Calculated properties

An In atom (bonded to 4 O; 3.76 Å from the defect) at an O vacancy (charge +2; the missing O was bonded to 3 In; nearest metals In at 2.1 Å, In at 2.2 Å, In at 2.5 Å, In at 3.4 Å and In at 3.8 Å) in a-In2O3 was studied in DFT (r2SCAN) (remark: such values missed their lab check, which had only other elements; a learned potential made the glass), where its quadrupole coupling C_Q of ¹¹⁵In equals -108 MHz and its field-gradient asymmetry η equals 0.69. Within LAK on r2SCAN geometries, an In atom (bonded to 6 O; 3.85 Å from the defect) at an O vacancy with one H 2.6 Å away (charge -1; as H on metal; the missing O was bonded to 3 In and 1 Ga; the metals nearest to the vacant site are In at 1.7 Å, Ga at 2.2 Å, In at 2.2 Å, Ga at 2.5 Å and Ga at 3.5 Å) in amorphous In-Ga mixed oxide with a molar In-to-Ga ratio of 2:1 (remark: such values missed their lab check, which had only other elements; a learned potential made the glass; metals trap two of the electrons, and in HSE06 such forms are almost never as stable as charge +1) is found to have a quadrupole coupling C_Q of ¹¹⁵In of 117 MHz. An In atom (bonded to 6 O; 2.70 Å from the defect) at interstitial H (charge +1; as a hydroxyl; nearest metals Zn at 2.2 Å, In at 2.6 Å, In at 2.7 Å, In at 2.7 Å and In at 2.9 Å) in amorphous In-Zn oxide (In:Zn = 1:1) was studied in DFT (r2SCAN) (remark: such values missed their lab check, which had only other elements; a learned potential made the glass), where its quadrupole coupling C_Q of ¹¹⁵In equals 167 MHz and its field-gradient asymmetry η equals 0.73. An In atom (bonded to 6 O at 2.15 to 2.22 Å) in amorphous In-Zn oxide (In:Zn = 2:1) (defect-free, quenched sample 4) was studied in LAK on r2SCAN geometries (remark: such values missed their lab check, which had only other elements; a learned potential made the glass), where its quadrupole coupling C_Q of ¹¹⁵In equals -111 MHz. Within r2SCAN with semicore states, an In atom (bonded to 5 O at 2.09 to 2.41 Å) in amorphous In-Zn mixed oxide with a molar In-to-Zn ratio of 1:5 (defect-free, quenched sample 6) (remark: such values missed their lab check, which had only other elements; a learned potential made the glass) is found to have a quadrupole coupling C_Q of ¹¹⁵In of 208 MHz. An In atom (bonded to 6 O; to 5 O without the defect; 2.70 Å from the defect) at interstitial H (charge -1; as a hydroxyl; nearest metals In at 2.4 Å, In at 2.7 Å, In at 2.8 Å, In at 2.8 Å and Zn at 3.2 Å) in amorphous In-Zn oxide (In:Zn = 5:1) was studied in HSE06 on r2SCAN geometries (remark: such values missed their lab check, which had only other elements; a learned potential made the glass; it may ionize in a larger cell; metals trap two of the electrons, and in HSE06 such forms are almost never as stable as charge +1; includes a lasting rearrangement of the glass), where its quadrupole coupling C_Q of ¹¹⁵In equals -236 MHz. Within DFT (r2SCAN), an In atom (neighbours O at 2.07, 2.08, 2.09 and 2.31 Å; H at 1.83 Å; nearest metal In at 3.28 Å; 1.83 Å from the defect) at an O vacancy holding one H (charge -1; as H on metal; the missing O was bonded to 3 In and 1 Ga; nearest metals Ga at 1.7 Å, In at 2.0 Å, In at 2.4 Å, In at 2.7 Å and In at 2.9 Å) in amorphous In-Ga mixed oxide with a molar In-to-Ga ratio of 1:1 (remark: such values missed their lab check, which had only other elements; a learned potential made the glass; the structure isn't a minimum in HSE06; it may ionize in a larger cell; metals trap two of the electrons, and in HSE06 such forms are almost never as stable as charge +1) is found to have a quadrupole coupling C_Q of ¹¹⁵In of -192 MHz and a field-gradient asymmetry η of 0.87. Within DFT (r2SCAN), an In atom (bonded to 6 O; 3.94 Å from the defect) at two interstitial H from a split H2 (charge 0; as one H on metal and a hydroxyl; the metals nearest to either H are In at 1.9 Å, In at 2.4 Å, Ga at 2.4 Å, In at 2.5 Å and In at 2.9 Å) in amorphous In-Ga mixed oxide with a molar In-to-Ga ratio of 3:1 (remark: such values missed their lab check, which had only other elements; a learned potential made the glass) is found to have a quadrupole coupling C_Q of ¹¹⁵In of 205 MHz and a field-gradient asymmetry η of 0.39. An In atom (bonded to 5 O at 2.12 to 2.18 Å) in amorphous phase of In-Ga-Zn-O with 10:1:1 cation stoichiometry (defect-free, quenched sample 6) was studied in r2SCAN with semicore states (remark: such values missed their lab check, which had only other elements; a learned potential made the glass), where its quadrupole coupling C_Q of ¹¹⁵In equals 339 MHz. An In atom (bonded to 5 O; 2.69 Å from the defect) at interstitial H (charge +1; as a hydroxyl; nearest metals Zn at 2.6 Å, In at 2.7 Å, In at 3.0 Å, In at 3.0 Å and In at 3.0 Å) in amorphous phase of In-Ga-Zn-O with 2:1:1 cation stoichiometry was studied in LAK on r2SCAN geometries (remark: such values missed their lab check, which had only other elements; a learned potential made the glass; includes a lasting rearrangement of the glass), where its quadrupole coupling C_Q of ¹¹⁵In equals 259 MHz. An In atom (neighbours O at 2.09, 2.12, 2.17 and 2.19 Å; H at 1.80 Å; nearest metal In at 3.29 Å; 1.8 Å from the defect) at an O vacancy holding one H (charge -1; as H on metal; the missing O was bonded to 3 In and 1 Zn; nearest metals In at 2.0 Å, Zn at 2.4 Å, In at 2.4 Å, In at 2.5 Å and Zn at 2.9 Å) in amorphous phase of In-Ga-Zn-O with 2:1:3 cation stoichiometry was studied in LAK on r2SCAN geometries (remark: such values missed their lab check, which had only other elements; a learned potential made the glass; metals trap two of the electrons, and in HSE06 such forms are almost never as stable as charge +1; includes a lasting rearrangement of the glass), where its quadrupole coupling C_Q of ¹¹⁵In equals -324 MHz and its field-gradient asymmetry η equals 0.62. Within DFT (r2SCAN), an In atom (bonded to 5 O; to 6 O without the defect; 2.73 Å from the defect) at an O vacancy (charge +2; the missing O was bonded to 2 In, 1 Ga and 1 Zn; nearest metals Ga at 1.6 Å, Zn at 1.9 Å, In at 2.5 Å, In at 2.7 Å and In at 3.3 Å) in amorphous In-Ga-Zn oxide (In:Ga:Zn = 2:1:2) (remark: such values missed their lab check, which had only other elements; a learned potential made the glass; includes a lasting rearrangement of the glass) is found to have a quadrupole coupling C_Q of ¹¹⁵In of -177 MHz and a field-gradient asymmetry η of 0.61. Within HSE06 on r2SCAN geometries, an In atom (bonded to 5 O; 3.42 Å from the defect) at interstitial H (charge -1; as a hydroxyl; nearest metals Ga at 2.2 Å, In at 2.6 Å, Ga at 2.8 Å, Ga at 2.8 Å and Ga at 3.1 Å) in amorphous In-Ga mixed oxide with a molar In-to-Ga ratio of 1:5 (remark: such values missed their lab check, which had only other elements; a learned potential made the glass; metals trap two of the electrons, and in HSE06 such forms are almost never as stable as charge +1; includes a lasting rearrangement of the glass) is found to have a quadrupole coupling C_Q of ¹¹⁵In of -317 MHz. Within LAK on r2SCAN geometries, an In atom (bonded to 5 O at 2.05 to 2.29 Å) in amorphous In-Ga oxide (In:Ga = 1:2) (defect-free, quenched sample 8) (remark: such values missed their lab check, which had only other elements; a learned potential made the glass) is found to have a quadrupole coupling C_Q of ¹¹⁵In of -95 MHz. An In atom (bonded to 6 O; 3.52 Å from the defect) at interstitial H (charge +1; as a hydroxyl; nearest metals Zn at 2.4 Å, In at 2.6 Å, Zn at 2.8 Å, Ga at 3.2 Å and Ga at 3.4 Å) in amorphous In-Ga-Zn oxide (In:Ga:Zn = 3:2:1) was studied in LAK on r2SCAN geometries (remark: such values missed their lab check, which had only other elements; a learned potential made the glass), where its quadrupole coupling C_Q of ¹¹⁵In equals 176 MHz. An In atom (bonded to 5 O; 2.95 Å from the defect) at an O vacancy (charge +2; the missing O was bonded to 2 In and 2 Zn; nearest metals Zn at 2.1 Å, Zn at 2.5 Å, In at 2.5 Å, Zn at 2.9 Å and In at 2.9 Å) in amorphous In-Zn mixed oxide with a molar In-to-Zn ratio of 1:3 was studied in DFT (r2SCAN) (remark: such values missed their lab check, which had only other elements; a learned potential made the glass; includes a lasting rearrangement of the glass; the sign means little, as η is near 1), where its quadrupole coupling C_Q of ¹¹⁵In equals 264 MHz and its field-gradient asymmetry η equals 0.91. An In atom (bonded to 6 O; 3.98 Å from the defect) at an O vacancy (charge +2; the missing O was bonded to 2 In, 1 Ga and 1 Zn; nearest metals In at 2.0 Å, Zn at 2.0 Å, In at 2.4 Å, Ga at 2.6 Å and Ga at 3.6 Å) in amorphous phase of In-Ga-Zn-O with 2:3:1 cation stoichiometry was studied in DFT (r2SCAN) (remark: such values missed their lab check, which had only other elements; a learned potential made the glass), where its quadrupole coupling C_Q of ¹¹⁵In equals -159 MHz and its field-gradient asymmetry η equals 0.81. Within DFT (r2SCAN), an In atom (bonded to 6 O; to 5 O without the defect; 2.77 Å from the defect) at interstitial H (charge -1; as a hydroxyl; nearest metals Ga at 2.6 Å, Ga at 2.7 Å, In at 2.7 Å, In at 2.8 Å and In at 3.2 Å) in amorphous phase of In-Ga-Zn-O with 3:1:1 cation stoichiometry (remark: such values missed their lab check, which had only other elements; a learned potential made the glass; metals trap two of the electrons, and in HSE06 such forms are almost never as stable as charge +1; the sign means little, as η is near 1) is found to have a quadrupole coupling C_Q of ¹¹⁵In of -152 MHz and a field-gradient asymmetry η of 0.93. Within r2SCAN with semicore states, an In atom (bonded to 6 O at 2.10 to 2.48 Å) in amorphous phase of In-Ga-Zn-O with 4:1:1 cation stoichiometry (defect-free, quenched sample 5) (remark: such values missed their lab check, which had only other elements; a learned potential made the glass; the sign means little, as η is near 1) is found to have a quadrupole coupling C_Q of ¹¹⁵In of 184 MHz. Within HSE06 on r2SCAN geometries, an In atom (bonded to 6 O; 3.44 Å from the defect) at two interstitial H from a split H2 (charge 0; as one H on metal and a hydroxyl; the metals nearest to either H are Zn at 1.6 Å, Zn at 2.4 Å, Zn at 2.4 Å, Zn at 2.5 Å and In at 2.6 Å) in amorphous In-Zn mixed oxide with a molar In-to-Zn ratio of 1:2 (remark: such values missed their lab check, which had only other elements; a learned potential made the glass) is found to have a quadrupole coupling C_Q of ¹¹⁵In of 188 MHz. Within LAK on r2SCAN geometries, an In atom (bonded to 6 O; 3.83 Å from the defect) at an O vacancy with one H 2.8 Å away (charge -1; as H on metal; the missing O was bonded to 3 In; the metals nearest to the vacant site are In at 1.9 Å, In at 2.0 Å, In at 2.5 Å, In at 3.1 Å and In at 3.2 Å) in amorphous phase of In-Ga-Zn-O with 4:2:3 cation stoichiometry (remark: such values missed their lab check, which had only other elements; a learned potential made the glass; metals trap two of the electrons, and in HSE06 such forms are almost never as stable as charge +1) is found to have a quadrupole coupling C_Q of ¹¹⁵In of -283 MHz.